DFT results

crystal	space group	system	functional	remark	result
Nb4AlB	P4/mcc	-	HSEsol	-	density of states within about 0.4 eV of the Fermi level 0.437 states/eV per atom
Y3PtAl3Ge2	P-62m	V_Ge^{×} defect, 27-atom host supercell	HSE06	-	density of states within about 0.4 eV of the Fermi level 0.303 states/eV per atom
Bi2AsTe	R-3m	V_Bi^{×} defect, 32-atom host supercell	r2SCAN	-	density of states within about 0.4 eV of the Fermi level 0.451 states/eV per atom
PdAu3In2	C2/m	Ag_Au defect (next to 8 Au, 3 In and 1 Pd), 1 of 18 replaced	r2SCAN	-	density of states within about 0.4 eV of the Fermi level 0.294 states/eV per atom
Hf4TiCN4	I4/m	-	HSE06	-	density of states within about 0.4 eV of the Fermi level 0.276 states/eV per atom
G-phase MnAl12	-	Tl_Al defect, 8.33% Tl doping	BLYP	-	density of states within about 0.4 eV of the Fermi level 0.384 states/eV per atom
TiAg8	I4/mmm	-	r2SCAN	doubtful	density of states within about 0.4 eV of the Fermi level 0.542 states/eV per atom
Sc4IrCo2	R-3m	-	LDA	-	density of states within about 0.4 eV of the Fermi level 0.636 states/eV per atom
D019 Ti3Sn	P6_3/mmc	-	r²SCAN+D3(BJ)-ATM	-	density of states within about 0.4 eV of the Fermi level 1.097 states/eV per atom
Ti8CN3	P-4m2	O substituting for N (site 1 of 2), 1 in 6	r2SCAN	-	density of states within about 0.4 eV of the Fermi level 0.480 states/eV per atom
HfNb2Mo3	P4/mmm	-	HSE06	-	density of states within about 0.4 eV of the Fermi level 0.885 states/eV per atom
Ba3Ca	C2/m	V_Ba^{×} defect (site 1 of 3), 32-atom host supercell	HSE06	-	density of states within about 0.4 eV of the Fermi level 1.352 states/eV per atom
PtAg5	Pm	-	PBEsol	-	density of states within about 0.4 eV of the Fermi level 0.327 states/eV per atom
Nb2PtRh5	P4/mmm	widely separated impurity pair	PBEsol	doubtful: the average over energy may be far from the value at the Fermi level itself, and can even change the other way	density of states within about 0.4 eV of the Fermi level 0.588 states/eV per atom
Ba5SrMg4	P4/mmm	-	HSE03	-	density of states within about 0.4 eV of the Fermi level 0.939 states/eV per atom
Hf3WPd4Si4	Pm	-	HSE06	-	density of states within about 0.4 eV of the Fermi level 0.335 states/eV per atom
PtNi3Ge2	P4mm	Pb substituting for Ge (next to 5 Ni and 4 Pt), 1 in 8	r²SCAN+SOC	-	density of states within about 0.4 eV of the Fermi level 0.319 states/eV per atom
Ti3Ru	Cmcm	Ni_Ru defect, 1 of 8 replaced	r2SCAN	-	density of states within about 0.4 eV of the Fermi level 0.924 states/eV per atom
Sc3Se	P1	-	HSE12	-	density of states within about 0.4 eV of the Fermi level 0.731 states/eV per atom
MgLaPd4In2	R-3m	Pb substituting for Mg, 1 in 4	PBEsol	-	density of states within about 0.4 eV of the Fermi level 0.507 states/eV per atom
Ti3SiN2	P6_3/mmc	V_Ti^{×} defect (3-fold site), 48-atom host supercell	HSE06	-	density of states within about 0.4 eV of the Fermi level 0.285 states/eV per atom
HfZrFe4	F-43m	-	LDA	-	density of states within about 0.4 eV of the Fermi level 1.131 states/eV per atom; spin polarisation near the Fermi level -17.71 %; largest spin moment on one atom 1.516 μB
Zr3NO	R-3	V_Zr^{×} defect, 30-atom host supercell	HSEsol	-	density of states within about 0.4 eV of the Fermi level 0.356 states/eV per atom
CuNi2GeO6	R3	V_Ni^{×} defect (site 1 of 2), 40-atom host supercell	r2SCAN	doubtful	density of states within about 0.4 eV of the Fermi level 0.297 states/eV per atom
HfAuIn	I4/mmm	-	r2SCAN	-	density of states within about 0.4 eV of the Fermi level 0.291 states/eV per atom
1T-NbSe2	-	Sc_Nb defect, 11.1% Sc doping	TM	-	density of states within about 0.4 eV of the Fermi level 0.523 states/eV per atom
In2ScAg3	P4/mmm	-	vdW-DF-cx	-	density of states within about 0.4 eV of the Fermi level 0.495 states/eV per atom
Ta4VMoC4	P-1	Sc_Ta defect (site 2 of 2), 1 of 12 replaced	BLYP	-	density of states within about 0.4 eV of the Fermi level 0.523 states/eV per atom
Zr5TaSi4	P4/m	H_i^{×} defect, 30-atom host supercell	PBEsol	-	density of states within about 0.4 eV of the Fermi level 0.544 states/eV per atom
TiPt2S2Se4	P-3m1	-	LDA	doubtful: the average over energy may be far from the value at the Fermi level itself, and can even change the other way	density of states within about 0.4 eV of the Fermi level 0.367 states/eV per atom
Ta5Mo4Fe	P4/mmm	Ta_Fe^{×} defect, 40-atom host supercell	PBEsol	-	density of states within about 0.4 eV of the Fermi level 0.679 states/eV per atom; spin polarisation near the Fermi level 2.97 %; largest spin moment on one atom 0.645 μB
BaNi4O8	R-3m	W_Ni defect (site 1 of 2), 6.25% W doping	r2SCAN	doubtful: the average over energy may be far from the value at the Fermi level itself, and can even change the other way	density of states within about 0.4 eV of the Fermi level 0.240 states/eV per atom; spin polarisation near the Fermi level 73.81 %